Calculated properties

Within DFT-PBEsol, ordered Ga0.625Al0.375As in R3m, No. 160 (ordering with R3m symmetry, 25% of pairs unlike) is found to have an energy relative to the R3m order with 38% unlike pairs of -0.740 meV/atom.